Calculated properties

PBEsol predicts that AlAsGa3N3 (space group No. 6) (biaxially strained by -2.4% in the (001) plane) (remark: without LO-TO splitting) has a highest zone-center phonon frequency of 656 cm-1.
r2SCAN gives A15 trivanadium silicide (ε = -3% along [110], all other strain components zero) (remark: without LO-TO splitting) a highest zone-center phonon frequency of 386 cm-1.
MACE-MPA-0+D3(BJ) (machine-learned potential) predicts that HfSeH2 (space group R-3m) (remark: without LO-TO splitting) has a highest zone-center phonon frequency of 1310 cm-1.
MACE-MPA-0 (machine-learned potential) predicts that InTi3 (space group No. 139) (+2% uniaxial strain parallel to [001]) (remark: without LO-TO splitting) has a highest zone-center phonon frequency of 197 cm-1.
r2SCAN predicts that Ag2AuMg3Pd6 (space group No. 12) (biaxially strained by +0.8% in the (001) plane) (remark: without LO-TO splitting) has a highest zone-center phonon frequency of 243 cm-1.
GFN1-xTB (tight binding) predicts that anti-CdI2-type dititanium oxide (space group No. 164) (+1% uniaxial strain parallel to [1-100]) (remark: without LO-TO splitting) has a highest zone-center phonon frequency of 343 cm-1.
BEEF-vdW predicts that Ag2Br6Th (space group No. 162) (remark: without LO-TO splitting) has a highest zone-center phonon frequency of 170 cm-1.
r2SCAN predicts that AsNiSc (space group No. 216) (remark: without LO-TO splitting) has a highest zone-center phonon frequency of 267 cm-1.